We ran r²SCAN+rVV10 on Al2Ga3InN6(10-10) [P31m, trigonal] (4.8 Å thick layer) and found that its electron affinity is 4.1 eV.

When the (11-20) surface of RbErO2 [R-3m] (6.9 Å film) is calculated with GGA-PBEsol, the electron affinity is 2.3 eV.

When ClCsF6(11-20) [R-3m, rhombohedral] (8.6 Å thick layer) is calculated with r²SCAN, the electron affinity is 4.9 eV.

We ran SG4 on a 2D form of S4SnTe [C2/m, monoclinic] (layer number N = 1) and found that its electron affinity is 5.0 eV.

We ran r²SCAN on Cd3Mg2Se2Te3(010) [Imm2, orthorhombic] (6.7 Å thick layer) and found that its electron affinity is 3.8 eV.

We ran r²SCAN+D3(BJ) on a 2D form of GeSeTe3Zr [Cmc21, orthorhombic] (layer number N = 1) and found that its electron affinity is 3.9 eV.

We ran HSE06 on the (101) surface of SnGe2 [I41/amd] (8.2 Å film, hydrogen-capped) and found that its electron affinity is 3.9 eV.

When the (110) surface of SrCaSi [F-43m] (7.8 Å film) is calculated with HSE12s, the electron affinity is 3.0 eV.

We ran GGA-PBEsol on BaO8TiV2(10-10) [P-3m1, trigonal] (4.8 Å thick layer) and found that its electron affinity is 3.9 eV.

When Cd2S3Zn(10-10) [P63mc, hexagonal] (6.9 Å thick layer) is calculated with HSE06, the electron affinity is 3.7 eV.

We ran HSE12s on the (001) surface of MgB4 [Pnma] (7.4 Å film) and found that its electron affinity is 3.5 eV.

When the (11-20) surface of MgZn2N2 [P-3m1] (8.3 Å film) is calculated with HSE06, the electron affinity is 4.0 eV.